Simulation summary

## In3AlAs4 (P-43m), Li on In's site, an ordered alloy
r2SCAN+rVV10 results
d_min(Li–As), q = 0: 2.46 Å
lithium displacement from the lattice site in the 0 charge state: 0.09 Å
d_min(Li–As), q = -1: 2.47 Å
lithium displacement from the lattice site in the -1 charge state: 0.02 Å
d_min(Li–As), q = -2: 2.47 Å
lithium displacement from the lattice site in the -2 charge state: 0.01 Å

## luzonite Ga0.75Al0.25As (#215), point defect Li(Ga), ordered alloy
HSE06 results
d_min(Li–As), q = 0: 2.44 Å
lithium displacement from the lattice site in the 0 charge state: 0.10 Å
d_min(Li–As), q = -1: 2.41 Å
lithium displacement from the lattice site in the -1 charge state: 0.03 Å